DFT results

ZnCdTi2O6 (space group R3); HSE06+D3(BJ)-ATM (remark: doubtful: it includes the strain energy of another functional's geometry); E_mix (ref. ZnTiO3 and CdTiO3, both R-3) 9.068 meV per atom